{"compound": "HfZrPd2Cu2Al2", "space_group": "P-4m2", "method": "r²SCAN", "calculated band-gap energy [eV]": 0.00}
{"compound": "In5PN2Sb2", "space_group": "C2/m", "method": "GGA-PBEsol", "calculated band-gap energy [eV]": 0.00}
{"compound": "copper gold antimonide CuAuSb4", "space_group": "Fdd2, no. 43", "method": "HSE", "near-Fermi-level density of states (DOS, window half-width ≈ 0.4 eV) [states/eV per atom]": 0.359, "Γ-point frequency of the computational cell's topmost phonon branch [cm⁻¹]": 185.0}
{"compound": "Tl2VF6", "space_group": "Fm-3m", "system": "+0.8% uniaxial strain along [111]", "method": "PBEsol+SOC", "net magnetic moment μ [μ_B/atom]": 0.11}